Crystal  Symmetry  Method  Result
TiTaVC₃  P3m1  r2SCAN  shear modulus 219 GPa; Young's modulus E 529 GPa
ordered Hf₀.₅Ti₀.₅O₂  Pca2₁  r2SCAN  atomic volume 11 Å3/atom